Calculated properties

Li<sub>2</sub>MnVF<sub>7</sub> in Imma, no. 74
functional: PBE+U
volume: 13 Å3/atom

Cu<sub>3</sub>NbSe<sub>3</sub>S in R3m, no. 160
functional: revPBE
ΔH<sub>f</sub>: -0.5 eV per atom

β-divanadium hydride in C2/m, no. 12, (001) in-plane biaxial strain of +3%, no out-of-plane cell relaxation
functional: PBE
DOS within ~0.2 eV of E<sub>F</sub>: 0.759 states/eV per atom
avg. Fermi velocity v<sub>F</sub>: 3.233 10⁵ m/s
E<sub>strain</sub>: 21.48 meV per atom
⟨σ<sub>∥</sub>⟩ (tension positive): 11.11 GPa

TmLi<sub>2</sub>In in Fm-3m, no. 225, in the TmAu<sub>2</sub>In lattice
functional: PW91
magnetic moment per atom: 0.4 Bohr magnetons per atom

MgCd<sub>2</sub>ZnO<sub>4</sub> in Pm, no. 6, +3% [001] uniaxial strain, lateral dimensions fixed
functional: PBE
electron band mass: 0.13 m₀

2H-tungsten(IV) selenide, (0001) plane strained biaxially by +3%
functional: PBE+D3(BJ)
remark: doubtful
total (electronic + ionic) dielectric constant: 14
lab value: unstrained WSe2 (P63/mmc): static permittivity 16 (in the basal plane)

Ti<sub>3</sub>S<sub>5</sub>Se, freestanding sheet
functional: PBEsol
mean nearest-neighbour (NN) spacing: 2.404 Å
separation of the outermost nuclei along the surface normal: 3.033 Å
length of lattice vector a: 3.365 Å
b: 17.53 Å
mean bond length between the Ti site and its 6 nearest neighbours: 2.424 Å

MnPtNi<sub>6</sub> in P4/mmm, no. 123
functional: revPBE
DOS within ~0.2 eV of E<sub>F</sub>: 1.387 states/eV per atom
spin polarization near E<sub>F</sub>: -55.96 %
maximum site-projected spin moment: 3.285 Bohr magnetons